- ReCeBa2O6 (space group #12): r2SCAN+U shifted to the HSE06 gap refractive index nearly perpendicular to (100) at a wavelength of 589 nm 2.74, refractive index at 589 nm at 44° to the c axis 2.87, refractive index at 589 nm in a direction 44° from the b axis 4.17
- Na3Ce2SmS6 (space group C2/m): r2SCAN shifted to the HSE06 gap n(589 nm, E ⊥ ab) 2.05, RI at 589 nm (along a) 2.18, refractive index at 589 nm for light polarized along b 2.18
- Bi2O2Te (space group #139): r2SCAN shifted to the HSE06 gap refractive index at 589 nm (E ⊥ c) 4.70, index of refraction for c-polarized light (589 nm) 3.88
- Nd2GeO5 (space group #14): r2SCAN shifted to the HSE06 gap refractive index at 589 nm at 30° to the c axis 1.91, refractive index at 589 nm for light polarized along b 1.93, principal refractive index at 589 nm (47° from a) 1.94 [experiment: Nd2GeO5 (phase not stated): refractive index 1.948]
- U2LaO6 (space group #4): r2SCAN+U shifted to the HSE06 gap refractive index at 589 nm for light polarized along b 2.55, refractive index at 589 nm at 8° to the c axis 2.63, refractive index nearly perpendicular to (100) at a wavelength of 589 nm 3.16
- Na3FeH7 (space group P42/mnm): r2SCAN shifted to the HSE06 gap refractive index at 589 nm (E ⊥ c) 1.76, index of refraction for c-polarized light (589 nm) 1.78
- UO2Br2 (space group Pnma): r2SCAN shifted to the HSE06 gap RI at 589 nm (along a) 2.16, refractive index at 589 nm for light polarized along b 2.73, index of refraction for c-polarized light (589 nm) 2.15
- Sc2Co2Ca5O12 (space group #5): r2SCAN+U shifted to the HSE06 gap refractive index at 589 nm at 28° to the c axis 2.13, refractive index at 589 nm for light polarized along b 2.20, principal refractive index at 589 nm (33° from a) 2.34
- Sr5Cr2N6 (space group C2/c): r2SCAN shifted to the HSE06 gap refractive index at 589 nm at 22° to the c axis 2.86, refractive index at 589 nm for light polarized along b 2.83, principal refractive index at 589 nm (34° from a) 3.14
- CH4FrN3 (space group #62): r2SCAN+rVV10 shifted to the HSE06 gap RI at 589 nm (along a) 1.77, refractive index at 589 nm for light polarized along b 1.90, index of refraction for c-polarized light (589 nm) 1.76
- CeRbF5 (space group #15): r2SCAN shifted to the HSE06 gap refractive index nearly perpendicular to (100) at a wavelength of 589 nm 1.60, refractive index at 589 nm at 7° to the c axis 1.63, refractive index at 589 nm for light polarized along b 1.67
- TlLiO (space group #166): r2SCAN+rVV10 shifted to the HSE06 gap refractive index at 589 nm (E ⊥ c) 3.39, index of refraction for c-polarized light (589 nm) 2.92